Calculated properties

| Compound | Space group | System | Functional | Result |
|---|---|---|---|---|
| LaTaO4 | P2/c | temperature: 300 | Boltzmann equation in r2SCAN | average lattice thermal conductivity at 300 K (r2SCAN) 2.5 W/(m·K); mean fractional phonon linewidth ⟨Γ/ω⟩ at T = 300 K from r²SCAN 3.1 %; fraction of the phonon thermal conductivity carried by interband tunneling at 300 K (r2SCAN BTE) 30.75 % |
| ScIr3B | Pm-3m | - | r2SCAN+rVV10 | ΔE vs. competing phases 98 meV/atom |
| FeB2 | Pmmn | - | DFT (r2SCAN) | electrical resistivity due to phonon scattering at 300 K in the direction of highest conductivity, calculated with r²SCAN 29.42 μΩ cm; r2SCAN electrical resistivity anisotropy ratio (max/min) 2.57; r2SCAN electron-phonon resistivity at 77 K in the Ziman approximation 3.18 μΩ cm; phonon-limited (1/ρ)(dρ/dT) at T = 300 K from r2SCAN 0.440 % per K; τ_Drude (300 K, r2SCAN) 19.9 fs; plasma energy ħω_p (r2SCAN) 2.45 eV |
| W3Ge2 | I4/mmm | - | DFT (PBEsol) | V/N 15 Å³/atom |